DFT results

Calculations on CaGe2O5 (space group P-1) (-1% biaxial strain in the (100) plane) with HISS yield a calculated lowest direct band-gap energy E_dir of 6.170 eV, an E(ε) − E(0) of 2.290 meV atom⁻¹ and a mean biaxial stress (tension positive) of -3.293 GPa.
Calculations on ordered Cd0.25Hg0.5Zn0.25S (space group Cm) (-0.5% uniaxial strain along [100]) with r2SCAN yield a calculated lowest direct band-gap energy E_dir of 0.729 eV.
Calculations on pyrite-type N2Si (-2% uniaxial strain along [111]) with M05 yield a calculated lowest direct band-gap energy E_dir of 7.920 eV.
Calculations on Cu2O2ScTe2Y (space group P4mm) with M11 yield a calculated lowest direct band-gap energy E_dir of 6.821 eV.
With r2SCAN, we obtain for GeLiP (space group P3m1) a calculated lowest direct band-gap energy E_dir of 2.031 eV.
Calculations on α-strontium metasilicate (space group C2/c) with r2SCAN+SOC yield a calculated lowest direct band-gap energy E_dir of 5.372 eV.
With DD-RSH-CAM, we obtain for ScAlN2 (space group Pmmn) (+3% uniaxial strain along [100], other dimensions held) a calculated lowest direct band-gap energy E_dir of 2.430 eV.
Calculations on F3NO4Sn3 (space group R3) (at 5 GPa) with vdW-DF3-opt2 yield a calculated lowest direct band-gap energy E_dir of 1.427 eV.
With LDA, we obtain for cesium platinide (space group Fm-3m) a calculated lowest direct band-gap energy E_dir of 1.498 eV.
With r2SCAN+rVV10, we obtain for ordered Mg0.25Cd0.25Zn0.5O (space group R3m) a calculated lowest direct band-gap energy E_dir of 0.935 eV.
Calculations on BiF6NO2 (space group Cmmm) (at 3 GPa) with rVV10 (remark: doubtful: it relaxed to a cell whose proportions differ from the given one's by over 8%) yield a calculated lowest direct band-gap energy E_dir of 2.504 eV.
With HSE06, we obtain for ordered InAl0.5Ga0.5BAs3 (space group P1) (on the lattice of In2AlGaB2P6) a calculated lowest direct band-gap energy E_dir of 1.084 eV.